Simulation summary

At the r2SCAN with half a core hole level, an O atom (neighbours Zn at 1.83 Å (which has 3 O), Ga at 1.85 Å (4 O), Ga at 2.15 Å (5 O)) in low-density non-crystalline InGaZnO4 (mass density 4.75 g/cm³) (pristine, quenched model 8, 1 eV broadening, energies calibrated against the measured ZnO peak) (remark: such values missed their lab check; a learned potential made the glass) shows an onset of the O K-edge absorption (where the cross-section reaches 0.25 Mb) of 531.41 eV, a centroid of the O K-edge absorption (over 528 to 548 eV) of 538.90 eV, a peak energy of the O K-edge absorption (1st of 4 peaks) of 534.9 eV, a peak energy of the O K-edge absorption (2nd of 4 peaks) of 537.2 eV, a peak energy of the O K-edge absorption (3rd of 4 peaks) of 539.4 eV and a peak energy of the O K-edge absorption (4th of 4 peaks) of 543.8 eV. At the r2SCAN with half a core hole level, an O atom (neighbours Ga at 1.86 Å (which has 4 O), Zn at 1.92 Å (4 O), In at 2.15 Å (5 O); 2.91 Å from the defect) at an O vacancy (charge 0; the missing O was bonded to 3 In; nearest metals In at 1.7 Å, In at 2.0 Å, In at 2.3 Å, Ga at 3.0 Å and Ga at 3.5 Å) in non-crystalline In–Ga–Zn oxide with [In]:[Ga]:[Zn] = 3:2:1 (1 eV broadening, energies calibrated against the measured ZnO peak) (remark: such values missed their lab check; a learned potential made the glass) shows an onset of the O K-edge absorption (where the cross-section reaches 0.25 Mb) of 531.21 eV, a centroid of the O K-edge absorption (over 528 to 548 eV) of 538.86 eV, a peak energy of the O K-edge absorption (1st of 3 peaks) of 535.6 eV, a peak energy of the O K-edge absorption (2nd of 3 peaks) of 536.7 eV and a peak energy of the O K-edge absorption (3rd of 3 peaks) of 544.1 eV. At the LAK with a full core hole on r2SCAN geometries level, an O atom (of a hydroxyl; neighbours Ga at 1.87 Å (which has 4 O), Ga at 2.06 Å (5 O); H at 0.972 Å; 0.97 Å from the defect) at interstitial H (charge +1; as a hydroxyl; nearest metals Ga at 2.4 Å, Ga at 2.4 Å, Ga at 2.9 Å, Ga at 3.1 Å and Ga at 3.7 Å) in a-GaZnO (Ga:Zn = 1:1) (1 eV broadening, energies calibrated against the measured ZnO peak) (remark: such values missed their lab check; a learned potential made the glass) shows an onset of the O K-edge absorption (where the cross-section reaches 0.25 Mb) of 533.83 eV, a centroid of the O K-edge absorption (over 528 to 548 eV) of 539.28 eV, a peak energy of the O K-edge absorption (1st of 2 peaks) of 536.6 eV and a peak energy of the O K-edge absorption (2nd of 2 peaks) of 542.3 eV.